M-phase (P21/c) ZrO₂ (001) film with 6 layers of metal ions and vacuum on both sides, 2×1 cell, bare, 2 In_Zr + 1 V_O per 54 Å² cell, dopants in the second cation layer | r²SCAN+rVV10 (remark: not checked against measurements) | effective coordination number averaged over In sites: 5.3 | mean distance from In to its bonded neighbours: 2.165 angstrom | mean QTAIM charge of In: 1.96 e | smallest indium–indium spacing: 5.08 angstrom | min. V_O–In spacing: 2.13 angstrom | mean per-bond change in bond vector at large distances from the dopants: 0.02 angstrom